{"compound": "dolomite-type BaTi(BO3)2", "space_group": "R-3", "system": "(10-17) surface", "method": "r2SCAN meta-GGA", "surface energy per unit area [J/m2]": 0.7}
{"compound": "triclinic Ge4 S3 Se1", "space_group": "P-1", "system": "(-112) facet", "method": "r2SCAN meta-GGA", "surface energy per unit area [J/m2]": 0.2}
{"compound": "cubic Co", "space_group": "Fm-3m", "system": "(211) facet", "method": "r2SCAN meta-GGA", "surface energy per unit area [J/m2]": 2.7, "experiment": "Co (Fm-3m): mean surface energy 1.95 J/m² (solid-vapour, near melting point)"}
{"compound": "sulvanite (Cu3VS4)", "system": "(111) facet", "method": "r²SCAN+rVV10", "remark": "may be polar", "surface energy per unit area [J/m2]": 0.8}